DFT results

We ran r²SCAN+U on Li7Ni5O12 (C2) and found that its hole mass (along a) is 3.4 m_e and its hole mass (along b) is 18 m_e. We ran DFT-r2SCAN on Li2AgBiF6 (R3) and found that its hole mass (in the ab plane) is 9.8 m_e and its hole mass (along c) is 43 m_e. We ran r²SCAN+rVV10 on SmYGeBr2 (P3m1) and found that its hole mass (in the ab plane) is 0.77 m_e and its hole mass (along c) is 16 m_e. When C7H3Cl2N (C2/m) is calculated with r²SCAN+rVV10, the hole mass (along c) is 3.2 m_e and the hole mass (along b) is 20 m_e. We ran DFT-r2SCAN on Ba3LaAl2O8 (P2/c) and found that its hole mass (at 7° from [10−1]) is 6.2 m_e, its hole mass (at 25° from [101]) is 10 m_e and its hole mass (along b) is 22 m_e. When AgPS2 (C2/c) is calculated with DFT-r2SCAN, the hole mass (along b) is 0.91 m_e, the hole mass (at 21° from [101]) is 1.1 m_e and the hole mass (at 22° from [10−1]) is 2.1 m_e. We ran r²SCAN+rVV10 on RbHg2I (Cmcm) and found that its hole mass (along a) is 0.26 m_e, its hole mass (along c) is 0.27 m_e and its hole mass (along b) is 25 m_e. We ran r²SCAN+U on MnZrV2O6 (P1) and found that its hole mass (at 22° from the normal to the ac plane) is 3.7 m_e, its hole mass (at 10° from [10−1]) is 7.4 m_e and its hole mass (at 18° from [1−11]) is 11 m_e. We ran r²SCAN+U on Mg2Mn3O8 (R3m) and found that its hole mass (in the ab plane) is 8.7 m_e and its hole mass (along c) is 15 m_e. When Zn2(O2)F4 (C2/m) is calculated with r²SCAN+rVV10, the hole mass (along a) is 5.2 m_e and the hole mass (along b) is 15 m_e. When Na7Ga2P5 (P21/m) is calculated with DFT-r2SCAN, the hole mass (at 10° from the normal to the bc plane) is 0.61 m_e, the hole mass (along b) is 1.1 m_e and the hole mass (at 10° from c) is 6.7 m_e. When Rb2BaPb2S4 (C2/m) is calculated with r²SCAN+rVV10, the hole mass (along b) is 0.71 m_e, the hole mass (at 10° from a) is 1.1 m_e and the hole mass (at 10° from the normal to the ab plane) is 5.6 m_e. When Li2MnNpS4 (P2/m) is calculated with DFT-r2SCAN, the hole mass (along b) is 0.52 m_e and the hole mass (along c) is 6.0 m_e. We ran DFT-r2SCAN on germanium disulfide (I-42d) and found that its hole mass (in the ab plane) is 1.5 m_e and its hole mass (along c) is 1.3 m_e. When Ca2AlO3Cl (P4/nmm) is calculated with r²SCAN+rVV10, the hole mass (in the ab plane) is 0.86 m_e. We ran r²SCAN+U on CaVMoO6 (Cc) and found that its hole mass (at 8° from a) is 17 m_e and its hole mass (along b) is 34 m_e. We ran r²SCAN+rVV10 on C16H13ClO2 (P21) and found that its hole mass (along b) is 1.3 m_e. When Ho(CH3ON)2(HCO2)3 (C2) is calculated with DFT-r2SCAN, the hole mass (at 13° from the normal to the ab plane) is 2.5 m_e, the hole mass (along b) is 8.6 m_e and the hole mass (at 13° from a) is 12 m_e. We ran DFT-r2SCAN on Ca2ZnCrN4 (Pmn21) and found that its hole mass (along a) is 1.5 m_e, its hole mass (along b) is 3.4 m_e and its hole mass (along c) is 5.0 m_e. When RbNaTiS3 (Cmcm) is calculated with r²SCAN+rVV10, the hole mass (along c) is 0.56 m_e, the hole mass (along b) is 1.7 m_e and the hole mass (along a) is 11 m_e. When La6MgSn2S14 (P3) is calculated with DFT-r2SCAN, the hole mass (in the ab plane) is 1.8 m_e and the hole mass (along c) is 0.41 m_e. When delta-strontium metasilicate is calculated with DFT-r2SCAN, the hole mass (at 37° from a) is 1.2 m_e and the hole mass (at 39° from the normal to the ac plane) is 22 m_e. We ran r²SCAN+rVV10 on C16H17NO2S (P21) and found that its hole mass (at 3° from the normal to the bc plane) is 17 m_e, its hole mass (at 3° from c) is 25 m_e and its hole mass (along b) is 48 m_e. We ran r²SCAN+rVV10 on TlCdPS4 (P21/m) and found that its hole mass (at 18° from c) is 0.51 m_e, its hole mass (at 18° from the normal to the bc plane) is 0.94 m_e and its hole mass (along b) is 2.1 m_e.